First-principles data

When Cs$_{2}$BaPa$_{2}$O$_{7}$ [I4/mmm] is calculated with r²SCAN, the mean Bader basin volume (Cs) is 35.0 Å³, the mean Bader basin volume (Ba) is 23.7 Å³, the mean Bader basin volume (Pa) is 15.7 Å³ and the mean Bader basin volume (O) is 15.8 Å³.
We ran r²SCAN on CaGeO$_{3}$ [R-3] and found that its mean Bader basin volume (Ca) is 11.5 Å³, its mean Bader basin volume (Ge) is 6.4 Å³ and its mean Bader basin volume (O) is 13.3 Å³.
When 1:2 ordered perovskite Ba$_{3}$ZnTa$_{2}$O$_{9}$ is calculated with r²SCAN, the mean Bader basin volume (Ba) is 21.4 Å³, the mean Bader basin volume (Zn) is 8.8 Å³, the mean Bader basin volume (Ta) is 9.0 Å³ and the mean Bader basin volume (O) is 12.8 Å³.
When Mg$_{4}$Pd$_{3}$Ga [P4/mmm] is calculated with r²SCAN, the mean Bader basin volume (Mg) is 5.7 Å³, the mean Bader basin volume (Pd) is 26.8 Å³ and the mean Bader basin volume (Ga) is 27.3 Å³.
We ran r²SCAN on Sm$_{2}$(CN$_{2}$)$_{3}$ [C2/m] and found that its mean Bader basin volume (Sm) is 16.2 Å³, its mean Bader basin volume (C) is 6.1 Å³ and its mean Bader basin volume (N) is 16.4 Å³.
We ran r²SCAN on Hf$_{5}$Ga$_{2}$Bi [I4/mcm] and found that its mean Bader basin volume (Hf) is 18.0 Å³, its mean Bader basin volume (Ga) is 21.6 Å³ and its mean Bader basin volume (Bi) is 30.1 Å³.
When CaMg$_{14}$ZnO$_{16}$ [P4/mmm] is calculated with r²SCAN, the mean Bader basin volume (Ca) is 9.6 Å³, the mean Bader basin volume (Mg) is 4.6 Å³, the mean Bader basin volume (Zn) is 8.6 Å³ and the mean Bader basin volume (O) is 14.2 Å³.
We ran r²SCAN+rVV10 on Tl3La2NpTe6 [C2/m] and found that its mean Bader basin volume (Tl) is 32.8 Å³, its mean Bader basin volume (La) is 23.8 Å³, its mean Bader basin volume (Np) is 24.3 Å³ and its mean Bader basin volume (Te) is 45.2 Å³.
We ran r²SCAN on Hf$_{6}$N [P-31c] and found that its mean Bader basin volume (Hf) is 20.9 Å³ and its mean Bader basin volume (N) is 11.6 Å³.
We ran r²SCAN+rVV10 on MgGaBi [Pnma] and found that its mean Bader basin volume (Mg) is 7.8 Å³, its mean Bader basin volume (Ga) is 25.2 Å³ and its mean Bader basin volume (Bi) is 43.3 Å³.
When TlAgI$_{2}$ [I4/mcm] is calculated with r²SCAN+rVV10, the mean Bader basin volume (Tl) is 29.8 Å³, the mean Bader basin volume (Ag) is 22.8 Å³ and the mean Bader basin volume (I) is 39.6 Å³.
We ran r²SCAN+rVV10 on CsLiPaS$_{3}$ [Cmcm] and found that its mean Bader basin volume (Cs) is 37.2 Å³, its mean Bader basin volume (Li) is 3.4 Å³, its mean Bader basin volume (Pa) is 20.5 Å³ and its mean Bader basin volume (S) is 34.2 Å³.
We ran r²SCAN+U on Mn$_{3}$O$_{4}$ [I4$_{1}$/a] and found that its mean Bader basin volume (Mn) is 9.3 Å³ and its mean Bader basin volume (O) is 12.6 Å³.
We ran r²SCAN+rVV10 on C$_{12}$OBr$_{10}$ [P-1] and found that its mean Bader basin volume (C) is 9.3 Å³, its mean Bader basin volume (O) is 12.9 Å³ and its mean Bader basin volume (Br) is 33.4 Å³.
We ran r²SCAN on Ti$_{3}$GaC [Pmmn] and found that its mean Bader basin volume (Ti) is 11.5 Å³, its mean Bader basin volume (Ga) is 22.5 Å³ and its mean Bader basin volume (C) is 13.3 Å³.
When LiZrPdTl [F-43m] is calculated with r²SCAN, the mean Bader basin volume (Li) is 3.4 Å³, the mean Bader basin volume (Zr) is 16.6 Å³, the mean Bader basin volume (Pd) is 23.4 Å³ and the mean Bader basin volume (Tl) is 26.7 Å³.